trigonal S$_2$Te$_2$VW in P3m1, No. 156 by HSE06 -> N(E) within ~0.2 eV of E<sub>F</sub> 0.085 states/eV per atom, spin polarisation near the Fermi level 56.95 %, largest atomic spin magnetic moment 1.196 μB
In<sub>2</sub>Pt<sub>6</sub>N in #225 by HSE06 -> N(E) within ~0.2 eV of E<sub>F</sub> 0.372 states/eV per atom
Ti<sub>6</sub>CSb<sub>2</sub> in #189 by BLYP -> N(E) within ~0.2 eV of E<sub>F</sub> 0.977 states/eV per atom
AuIn2 in Fm-3m, +1.6% uniaxial strain along [111], other dimensions held by LDA -> N(E) within ~0.2 eV of E<sub>F</sub> 0.342 states/eV per atom, average Fermi velocity 11.63 10⁵ m/s
AlIn<sub>4</sub>AsSb<sub>4</sub> in #160 by AM05 -> N(E) within ~0.2 eV of E<sub>F</sub> 0.040 states/eV per atom
ZrHfO in #156, strained +3.6% in shear between [0001] and [1-100] by r2SCAN -> N(E) within ~0.2 eV of E<sub>F</sub> 0.250 states/eV per atom, average Fermi velocity 6.138 10⁵ m/s, orientationally averaged unscreened plasma frequency 4.229 eV, (ρλ)_avg over directions 18.45 10⁻¹⁶ Ω m², ΔE vs. the undeformed cell 7.049 meV/atom, shearing stress 3.944 GPa
Ca2PdNiZn in Imm2, +3% biaxial strain in the (001) plane, other dimensions held by HSE12s -> N(E) within ~0.2 eV of E<sub>F</sub> 0.361 states/eV per atom, ΔE vs. the undeformed cell 14.09 meV/atom, direction-averaged in-plane stress σ<sub>ip</sub> (positive for tension) 3.412 GPa
η-Ti3N2 in R-3m by MS-PBEl -> N(E) within ~0.2 eV of E<sub>F</sub> 0.381 states/eV per atom
BaLuCu2Ge2 in P-3m1 by r2SCAN -> N(E) within ~0.2 eV of E<sub>F</sub> 0.394 states/eV per atom, orientationally averaged unscreened plasma frequency 3.202 eV, in-plane Drude plasma frequency 3.453 eV, ω<sub>p</sub> ∥ c 2.629 eV, (ρλ)_avg over directions 24.52 10⁻¹⁶ Ω m², product of resistivity and electron mean free path in the ab plane 22.42 10⁻¹⁶ Ω m²
Al<sub>2</sub>IrCu<sub>3</sub>Ta<sub>2</sub> in #99 by r2SCAN -> N(E) within ~0.2 eV of E<sub>F</sub> 0.436 states/eV per atom
Ga<sub>3</sub>Ti<sub>4</sub> in #191 by PBEsol -> N(E) within ~0.2 eV of E<sub>F</sub> 0.428 states/eV per atom, polycrystalline shear modulus in the Voigt-Reuss-Hill approximation 102.9 GPa, VRH Young's modulus 244.5 GPa, c<sub>11</sub> 274.2 GPa, c<sub>12</sub> 54.18 GPa, c<sub>13</sub> 66.24 GPa
Pt4CuAl3 in P4/mmm by r2SCAN+rVV10 -> N(E) within ~0.2 eV of E<sub>F</sub> 0.250 states/eV per atom
Ga<sub>2</sub>CuRu in #123 by HSEsol+SOC -> N(E) within ~0.2 eV of E<sub>F</sub> 0.317 states/eV per atom, average Fermi velocity 7.759 10⁵ m/s
NiCoZrHf in #38, -2% equibiaxial strain in (001) by HSE06 -> N(E) within ~0.2 eV of E<sub>F</sub> 0.575 states/eV per atom, average Fermi velocity 3.704 10⁵ m/s, ΔE vs. the undeformed cell 9.711 meV/atom, direction-averaged in-plane stress σ<sub>ip</sub> (positive for tension) -5.054 GPa
LaCuSn3 in I4mm by r2SCAN -> N(E) within ~0.2 eV of E<sub>F</sub> 0.414 states/eV per atom, orientationally averaged unscreened plasma frequency 5.299 eV, in-plane Drude plasma frequency 6.211 eV, ω<sub>p</sub> ∥ c 2.659 eV, (ρλ)_avg over directions 15.35 10⁻¹⁶ Ω m², product of resistivity and electron mean free path in the ab plane 11.62 10⁻¹⁶ Ω m²
GaNb in #65 by WC -> N(E) within ~0.2 eV of E<sub>F</sub> 0.452 states/eV per atom, average Fermi velocity 5.355 10⁵ m/s, orientationally averaged unscreened plasma frequency 5.569 eV, (ρλ)_avg over directions 10.79 10⁻¹⁶ Ω m²
Au2Ni2SnSb in I4mm by PBEsol -> N(E) within ~0.2 eV of E<sub>F</sub> 0.654 states/eV per atom, polycrystalline shear modulus in the Voigt-Reuss-Hill approximation 30.20 GPa, VRH Young's modulus 83.76 GPa, c<sub>11</sub> 162.2 GPa, c<sub>12</sub> 79.66 GPa, c<sub>13</sub> 111.2 GPa
Co<sub>2</sub>TaTiSi<sub>2</sub> in #38, -2.4% equibiaxial strain in (010) by r2SCAN+SOC -> N(E) within ~0.2 eV of E<sub>F</sub> 0.708 states/eV per atom, ΔE vs. the undeformed cell 6.329 meV/atom, direction-averaged in-plane stress σ<sub>ip</sub> (positive for tension) -3.171 GPa
ordered MoAs<sub>0.5</sub>P<sub>0.5</sub> in #44 by PBEsol -> N(E) within ~0.2 eV of E<sub>F</sub> 0.662 states/eV per atom, average Fermi velocity 3.565 10⁵ m/s, polycrystalline shear modulus in the Voigt-Reuss-Hill approximation 102.0 GPa, VRH Young's modulus 265.0 GPa, orientationally averaged unscreened plasma frequency 4.196 eV, (ρλ)_avg over directions 11.76 10⁻¹⁶ Ω m²
AlCuCa in #189 by SCAN -> N(E) within ~0.2 eV of E<sub>F</sub> 0.517 states/eV per atom
HgPd<sub>3</sub> in #139, constrained to the Pd<sub>3</sub>In lattice by HSE06 -> N(E) within ~0.2 eV of E<sub>F</sub> 0.337 states/eV per atom, average Fermi velocity 2.985 10⁵ m/s
W<sub>5</sub>Sc in #65 by OFR2 -> N(E) within ~0.2 eV of E<sub>F</sub> 0.643 states/eV per atom
SnCoMg<sub>2</sub> in #194, uniaxially strained by -1% along [11-20] by PBEsol -> N(E) within ~0.2 eV of E<sub>F</sub> 0.560 states/eV per atom, ΔE vs. the undeformed cell 0.598 meV/atom, axial stress under uniaxial loading (tensile positive) -1.191 GPa
PtRhWV in #47 by r2SCAN -> N(E) within ~0.2 eV of E<sub>F</sub> 0.516 states/eV per atom, average Fermi velocity 6.012 10⁵ m/s, orientationally averaged unscreened plasma frequency 6.163 eV, (ρλ)_avg over directions 8.759 10⁻¹⁶ Ω m²